formula  case  functional  remark  result
clean (110) surface of tungsten  reaction MoF6 → MoF5* + F* at a full inhibitor layer of acetylacetone (enol) (bound by Hacac → C5H7O2* + ½ H2; 2.7 per nm²), surface cell area 1.48 nm²  r2SCAN+rVV10  not checked against measurements; the inhibitors move aside, over an unknown barrier; the top may be a constrained point on the way into the layer  transition-state energy (relative to the separated reactants) -0.64 eV; shift of the transition-state energy by the inhibitor (inhibited less uninhibited surface, each at its best site) 2.60 eV
amorphous HfO2 with 6.7 OH/nm²  reaction O-H* + HfCl4 → O-HfCl3* + HCl at a full inhibitor layer of CF3COOH (bound by CF3COOH + OH* → C2O2F3* + H2O; 4.2 per nm²), less one molecule per cell,, surface cell area 1.19 nm²  ωB97M-V//r2SCAN+rVV10  not checked against measurements; from a constrained structure, not a true saddle; one patch of a glass that a learned potential made; the products lie above the transition state  transition-state energy (relative to the separated reactants) -0.04 eV; shift of the transition-state energy by the inhibitor (inhibited less uninhibited surface, each at its best site) 1.56 eV
amorphous SiO2 with 4.1 OH/nm²  reaction O-H* + TaCl5 → O-TaCl4* + HCl at a full inhibitor layer of (dimethylamino)trimethylsilane (bound by SiMe3(NMe2) + H* → SiC3H9* + C2H7N; 2.8 per nm²), less one molecule per cell,, surface cell area 1.45 nm²  HSE06-D3(BJ)//r2SCAN+rVV10  not checked against measurements; one patch of a glass that a learned potential made; the slab has a lower form  transition-state energy (relative to the separated reactants) -0.05 eV; activation barrier (from the adsorbed state) 0.89 eV; shift of the transition-state energy by the inhibitor (inhibited less uninhibited surface, each at its best site) 0.40 eV; reaction energy (from the separated reactants to the adsorbed products) -0.58 eV; reaction energy (from the separated reactants to the separated products) -0.21 eV
clean (110) surface of molybdenum  reaction [C4H7O]* + HfCl4 → Cl* + [C4H7O]HfCl3* at a full inhibitor layer of butanal (bound by butanal → C4H7O* + ½ H2; 5.9 per nm²), less one molecule per cell,, surface cell area 1.54 nm²  r2SCAN+rVV10  not checked against measurements; an inhibitor lifts off the surface, over an unknown barrier; an unconfirmed saddle; includes a rearrangement of the surface; the top may be a constrained point on the way into the layer  transition-state energy (relative to the separated reactants) 0.16 eV; activation barrier (from the adsorbed state) 0.60 eV
amorphous Si3N4 with 4.3 NH2 and 4.3 NH per 100 Å² of surface  reaction N-H* + HfCl4 → N-HfCl3* + HCl at a full inhibitor layer of HCOOH (bound by HCOOH + NH2* → CHO2* + NH3; 4.3 per nm²), less one molecule per cell,, surface cell area 1.16 nm²  ωB97M-V//r2SCAN+rVV10  not checked against measurements; its edge-sharing tetrahedra may be unusually reactive; one patch of a glass that a learned potential made; the slab has a lower form  transition-state energy (relative to the separated reactants) -0.05 eV; activation barrier (from the adsorbed state) 1.62 eV; shift of the transition-state energy by the inhibitor (inhibited less uninhibited surface, each at its best site) 1.28 eV; reaction energy (from the separated reactants to the adsorbed products) -0.33 eV; reaction energy (from the separated reactants to the separated products) 0.14 eV
pristine C54-TiSi2(001)  reaction Hf(OiPr)4 → Hf(OiPr)3* + OiPr* (with further changes of bonds; Hf(OiPr)4 = tetraisopropoxohafnium), surface cell area 1.57 nm²  optB88-vdW//r2SCAN+rVV10  r2SCAN+rVV10 missed its lab check on barriers; a higher saddle may lie on the way; a lower path may exist; other bonds change too; the slab has a lower form  transition-state energy (relative to the separated reactants) -3.38 eV
a-Al2O3  reaction Al-O + CH3OH → Al-OCH3 + H-O of one molecule with one Al-O bond, for cleavage of one 2.08 Å bond selected for a low transition-state energy, where the attacked Al has 5 O neighbors and the departing O has 3 Al neighbors, with angles of 88° and 125° to the bond at that O  r2SCAN+rVV10  barely checked against measurements; a learned potential made the glass; other bonds change too; probably about 0.2 eV too low, to judge by coupled cluster on molecules; the search is unsure in glasses with a metal; the attacked bond doesn't fully break; a higher saddle may lie on the way  transition-state energy (relative to the free gas and the empty glass) 1.09 eV
bare TiN(100) surface  reaction Mo(cht)(CO)3 → C10H7MoO3* + H* (by C-H scission, on the surface's metal atoms; Mo(cht)(CO)3 = tricarbonyl(cycloheptatriene)molybdenum) at a full inhibitor layer of butanethiol (bound by BuSH → C4H9S* + ½ H2; 5.6 per nm²), surface cell area 1.78 nm²  r2SCAN+rVV10  not checked against measurements; from a constrained structure, not a true saddle; other bonds change too; the inhibitors move aside, over an unknown barrier; the reference layer relaxed to a lower form  transition-state energy (relative to the separated reactants) 6.53 eV; shift of the transition-state energy by the inhibitor (inhibited less uninhibited surface, each at its best site) 7.24 eV
Al0.25Ga0.75N(10-10) surface without adsorbates  reaction NH3(g) → NH2* + H* (dissociative adsorption; NH2 goes to the Ga atom and H to the N atom) at two bonded surface atoms (bare Ga and bare N), 1.29 nm² supercell  r2SCAN+rVV10  this method missed its lab check on barriers; one random arrangement of the alloy  transition-state energy (relative to the separated reactants) -0.83 eV; reverse barrier 1.31 eV
clean (0001) surface of ruthenium  reaction RuO4 → RuO3* + O* at a full inhibitor layer of hexafluoroacetylacetone (enol) (bound by Hhfac → C5HO2F6* + ½ H2; 2.5 per nm²), surface cell area 1.57 nm²  rev-vdW-DF2//r2SCAN+rVV10  not checked against measurements; from a constrained structure, not a true saddle; its electronic state is in doubt; the top may be a constrained point on the way into the layer  transition-state energy (relative to the separated reactants) 0.36 eV; shift of the transition-state energy by the inhibitor (inhibited less uninhibited surface, each at its best site) 4.90 eV
bare Cu(111)  reaction C4H10O3P* + H2O → BuPO3H2 + OH* at a full inhibitor layer of butylphosphonic acid (bound by BuPO3H2 → PC4H10O3* + ½ H2; 5.4 per nm²), 1.48 nm² cell  optB88-vdW//r2SCAN+rVV10  r2SCAN+rVV10 missed its lab check on layers' densities and losses; other bonds change too  transition-state energy (relative to the separated reactants) 0.71 eV; reaction energy (from the separated reactants to the adsorbed products) 0.27 eV; reaction energy (from the separated reactants to the separated products) 1.90 eV; desorption energy of the gaseous product 1.63 eV
amorphous Ta2O5 with 4.7 OH/nm²  reaction MoCl5 → MoCl4* + Cl* at a full inhibitor layer of ethanol (bound by EtOH + OH* → C2H5O* + H2O; 4.7 per nm²), less one molecule per cell,, surface cell area 1.27 nm²  optB88-vdW//r2SCAN+rVV10  not checked against measurements; from a constrained structure, not a true saddle; one patch of a glass that a learned potential made; the slab has a lower form  transition-state energy (relative to the separated reactants) -0.07 eV; activation barrier (from the adsorbed state) 1.14 eV
a-GeS2  reaction Ge-S + HF → Ge-F + H-S of one molecule with one Ge-S bond, search over bonds of this kind, lowest result  rev-vdW-DF2 on r2SCAN+rVV10 geometries  barely checked against measurements; a learned potential made the glass; probably about 0.2 eV too low, to judge by coupled cluster on molecules; the molecule may have easier ways to react; includes a lasting rearrangement of the glass; a higher saddle may lie on the way  transition-state energy (relative to the free gas and the empty glass) 0.00 eV
amorphous MoO3 surface bearing 4.1 OH groups per square nanometer, a model of the native oxide on Mo metal  reaction O-H* + MoCl5 → O-MoCl4* + HCl at a full inhibitor layer of butanethiol (bound by BuSH + OH* → C4H9S* + H2O; 4.1 per nm²), less one molecule per cell,, surface cell area 1.46 nm²  HSE06-D3(BJ)//r2SCAN+rVV10  not checked against measurements; from a constrained structure, not a true saddle; one patch of a glass that a learned potential made; the products lie above the transition state  transition-state energy (relative to the separated reactants) -0.05 eV; shift of the transition-state energy by the inhibitor (inhibited less uninhibited surface, each at its best site) 0.07 eV
hydrogenated amorphous silicon carbonitride (SiCN:H) with 21% H (modelled as Si46N32C26H28)  reaction Si-N + H2O → Si-OH + H-N of one molecule with one Si-N bond, mean over 3 typical bonds  r2SCAN on r2SCAN+rVV10 geometries  barely checked against measurements; the glass is a bond-switching model; this glass's gap and easiest reactions may be those of defects; probably about 0.2 eV too low, to judge by coupled cluster on molecules; many such bonds gave no path; at some sites the attacked bond doesn't fully break; at some sites a higher saddle may lie on the way  transition-state energy (relative to the free gas and the empty glass) 1.83 eV
OH-covered Cu2O(100) (5.6 bridging OH per nm²), a model for native Cu oxide  reaction O-H* + Ru(PhEt)(Et-chd) → O-Ru(PhEt)(Et-chd·H)* (Ru(PhEt)(Et-chd) = (1-ethyl-1,4-cyclohexadiene)(ethylbenzene)ruthenium), surface cell area 1.43 nm²  HSE06-D3(BJ)//r2SCAN+rVV10  r2SCAN+rVV10 missed its lab check on barriers; a lower path may exist  transition-state energy (relative to the separated reactants) 0.70 eV